Calculated properties

IrSF (P3m1) by r2SCAN + spin-orbit coupling -> spin-orbit-induced spin splitting in the valence band 130 meV, linear spin-splitting coefficient for holes 0.51 eV Å, conduction-band spin splitting 440 meV
K2HgGeTe4 (I-42m) by r2SCAN + spin-orbit coupling -> spin-orbit-induced spin splitting in the valence band 0.00 meV, conduction-band spin splitting 7 meV, spin-splitting parameter α of the conduction band 0.34 eV Å
orthorhombic KAsH2 (#59) by r2SCAN + spin-orbit coupling -> spin-orbit-induced spin splitting in the valence band 0.00 meV, linear spin-splitting coefficient for holes 0.00 eV Å, conduction-band spin splitting 0.00 meV, spin-splitting parameter α of the conduction band 0.00 eV Å
monoclinic C13H16N4O5 (#9) by r2SCAN + spin-orbit coupling -> spin-orbit-induced spin splitting in the valence band 0.00 meV, conduction-band spin splitting 0.00 meV
Cs2H3AsSeO8 (P-1) by r2SCAN + spin-orbit coupling -> spin-orbit-induced spin splitting in the valence band 0.00 meV, linear spin-splitting coefficient for holes 0.00 eV Å, conduction-band spin splitting 0.00 meV, spin-splitting parameter α of the conduction band 0.00 eV Å
CaFe(NO)(CN)5·4H2O (P-1) by r2SCAN + spin-orbit coupling -> spin-orbit-induced spin splitting in the valence band 0.00 meV, linear spin-splitting coefficient for holes 0.00 eV Å, conduction-band spin splitting 0.00 meV, spin-splitting parameter α of the conduction band 0.00 eV Å
monoclinic BaZnGaF7 (#14) by r2SCAN + spin-orbit coupling -> spin-orbit-induced spin splitting in the valence band 0.00 meV, linear spin-splitting coefficient for holes 0.00 eV Å, conduction-band spin splitting 0.00 meV, spin-splitting parameter α of the conduction band 0.00 eV Å
monoclinic LuAg(CO3)2 (#15) by r2SCAN + spin-orbit coupling -> spin-orbit-induced spin splitting in the valence band 0.00 meV, linear spin-splitting coefficient for holes 0.00 eV Å, conduction-band spin splitting 0.00 meV, spin-splitting parameter α of the conduction band 0.00 eV Å
RbInP2O7 (P21/c) by r2SCAN + spin-orbit coupling -> spin-orbit-induced spin splitting in the valence band 0.00 meV, linear spin-splitting coefficient for holes 0.00 eV Å, conduction-band spin splitting 0.00 meV, spin-splitting parameter α of the conduction band 0.00 eV Å
tetragonal K2ZnP2O7 (dipotassium zinc diphosphate) (#136) by r2SCAN + spin-orbit coupling -> spin-orbit-induced spin splitting in the valence band 0.00 meV, linear spin-splitting coefficient for holes 0.00 eV Å, conduction-band spin splitting 0.00 meV, spin-splitting parameter α of the conduction band 0.00 eV Å
orthorhombic AgClO4·H2O (#61) by r2SCAN + spin-orbit coupling -> spin-orbit-induced spin splitting in the valence band 0.00 meV, linear spin-splitting coefficient for holes 0.00 eV Å, conduction-band spin splitting 0.00 meV, spin-splitting parameter α of the conduction band 0.00 eV Å
monoclinic Rb2K3AgBr6 (#12) by r2SCAN + spin-orbit coupling -> spin-orbit-induced spin splitting in the valence band 0.00 meV, linear spin-splitting coefficient for holes 0.00 eV Å, conduction-band spin splitting 0.00 meV, spin-splitting parameter α of the conduction band 0.00 eV Å